crystal; method; remark; result
amorphous Ga0.8Ti0.2O1.6 on GaN; r2SCAN meta-GGA; a learned potential made the glass; "mass density of the insulator 4.641 g/cc; ε_∞ of the gate dielectric 3.670"
Sc on an AlN(000-1) substrate; r²SCAN with HSE06 band edges; this method failed its lab check; "Schottky barrier to the conduction band 0.87 eV; Schottky barrier to the valence band 4.74 eV"